First-principles data

Formula & Space group & Case & Theory & Surface energy [J/m²] \\
\hline
Ti3Sn & Pm-3m & (111) surface, ending in Ti3Sn over Ti3Sn & r²SCAN & 1.4 \\
PdTe2O5 & C2/c & (100) surface, ending in Te over 2 O & r2SCAN+rVV10 & 0.3 \\
SrNi$_{2}$As$_{2}$ & I4/mmm, tetragonal & (103) facet, Ni termination above As & r²SCAN & 0.6 \\
CdZnSi2As4 & I-4 & (100) surface, ending in As over As and CdZnSi2 & r²SCAN & 0.8 \\
Ba$_{2}$OTe & P4/nmm, tetragonal & (001) facet, Ba termination above Te & r2SCAN+rVV10 & 0.3 \\
YF$_{3}$ & P$\bar{3}$c1, trigonal & (0001) facet, 3 F termination above F & r²SCAN & 0.6 \\
monoclinic SiAs & C2/m & (20-1) surface, ending in As over 2 As & r2SCAN+rVV10 & 0.1 \\
HgF$_{2}$ & Fm$\bar{3}$m, cubic & (111) facet, F termination above Hg & r²SCAN & 0.3 \\